Task: estimate the r2SCAN result for LiSr3Be3(BO3)3F4 in R3m.
Answer: electron effective mass in the ab plane 0.60 m0 and electron mass parallel to the c-axis 0.52 m0

Task: estimate the r2SCAN+rVV10 shifted to the HSE06 gap result for PbTe in I4/mmm.
Answer: static refractive index n(0) 4.12, clamped-ion dielectric permittivity ε(∞) 17.0, real refractive index (589 nm) 7.23, optical birefringence (λ → ∞) 0.819, optical birefringence at 589 nm 3.704 and absorption threshold for vertical transitions at α = 1 μm⁻¹ 1.73 eV
When PbTe (Fm-3m) is measured, the refractive index is 5.66 (at 10000 nm, 300 K). When PbTe (NaCl type, Fm-3m) is measured, the electronic permittivity is 32.8 (300 K).

Task: estimate the r2SCAN result for YMgGe in Pnma.
Answer: (ρλ)_max (worst transport axis) 33.8 ×10⁻¹⁶ Ω m² and transport spin polarization Pt 13 %

Task: estimate the r2SCAN+U result for Ca2Mn(AsO4)2·2H2O in P-1.
Answer: density-of-states mass of conduction electrons 0.47 m0, effective density of states at the conduction band edge at 300 K 8e+18 per cm³, spacing of the two lowest conduction bands in the spin channel of the CBM 1.24 eV, effective hole mass for density of states calculations 23 m0, valence band effective density of states Nv at 300 K 2.8e+21 per cm³ and VB1–VB2 splitting in the spin channel of the VBM 0.43 eV

Task: estimate the r2SCAN result for LaPt3Al5 in Pnma.
Answer: average volume per atom 17.6 Å³ per atom

Task: estimate the r2SCAN result for Sr(HF2)2 in Fddd.
Answer: average electron effective mass 0.57 m0

Task: estimate the r2SCAN result for CePtGe in Pmmn.
Answer: saturation magnetisation μ_0M_s 0.085 T and electron spin polarisation at εF 43 %

Q: What does r2SCAN+U give for ZnMnCr2F8 in C2/m?
A: The saturation magnetisation μ_0M_s is 0.23 T.

Task: estimate the r2SCAN result for YMnB4 in Pbam.
Answer: second-order elastic constant C44 183 GPa, second-order elastic constant C55 183 GPa and second-order elastic constant C66 228 GPa

Q: What does r2SCAN give for Y3ZnGa2 in P4/mmm?
A: The second-order elastic constant C11 is 105 GPa, the second-order elastic constant C12 is 49.8 GPa, the second-order elastic constant C13 is 53.5 GPa, the second-order elastic constant C33 is 104 GPa, the second-order elastic constant C44 is 57.4 GPa and the second-order elastic constant C66 is 57.3 GPa.

Task: estimate the r2SCAN result for KBeVSe3 in Cmcm.
Answer: average electron effective mass 1.50 m0

Q: What does r2SCAN give for Pt2SnSb in Pmma?
A: The (ρλ)_max (worst transport axis) is 13.4 ×10⁻¹⁶ Ω m².